[HSE06] monoclinic Si (P2_1/m), (010)-oriented surface, slab thickness 11.5 Å, H-passivated: computed lowest direct bandgap = 2.095 eV, excess energy per unit surface area vs. the bulk and free H2 molecules = 0.062 J m⁻²; vs measured: bulk Si (phase not stated): smallest direct gap = 3.4 eV (4 K)
[HSE06+D3(BJ)] rhombohedral ZrSHBr (R3m): computed lowest direct bandgap = 3.021 eV
[PBEsol] hexagonal Sc2CS (P6_3/mmc), (11-20)-oriented surface, t_film = 6.8 Å: computed lowest direct bandgap = 0.972 eV
[r2SCAN] orthorhombic Si2CGe (Fmm2), (110)-oriented surface, t_film = 8.1 Å (remark: doubtful: the gap is so narrow that the bands may be crossed or inverted): computed lowest direct bandgap = 0.202 eV
[HISS] MgZnTe2, (110) film, about 11 Å thick, with Se for the outermost Te: computed lowest direct bandgap = 2.966 eV
[HSE06] monoclinic Hg2CdSe3 (Cc), (010)-oriented surface, t_film = 13.0 Å: computed lowest direct bandgap = 1.177 eV
[r2SCAN] orthorhombic ZnSrOTe (Cmc2_1), (100)-oriented surface, t_film = 4.2 Å: computed lowest direct bandgap = 2.748 eV
[HSE06] CuH (P63mc): computed lowest direct bandgap = 2.475 eV
[HISS+SOC] monoclinic NbGaO4 (P2/c), (001)-oriented surface, t_film = 4.9 Å: computed lowest direct bandgap = 5.108 eV
[HSE06] trigonal ZnHgBe2Te4 (P3m1), (11-20)-oriented surface, t_film = 4.2 Å: computed lowest direct bandgap = 3.307 eV
[HISS+SOC] Al2Te5 (C2/m), sheet, 2 layers: computed lowest direct bandgap = 1.922 eV
[TM] orthorhombic In2NaI3 (Immm), (001)-oriented surface, t_film = 21.5 Å: computed lowest direct bandgap = 1.808 eV
[HISS] rhombohedral GaInO2 (R-3m), (11-20)-oriented surface, t_film = 9.0 Å (remark: doubtful): computed lowest direct bandgap = 1.194 eV
[HISS] rhombohedral Cd5S3Te2 (R3m), (11-20)-oriented surface, t_film = 4.3 Å: computed lowest direct bandgap = 3.234 eV
[r2SCAN+D3(BJ)] Sn4TeS7 (P3m1): computed lowest direct bandgap = 1.132 eV
[HSE12] gamma-CsPbI3 (Pnma): computed lowest direct bandgap = 3.557 eV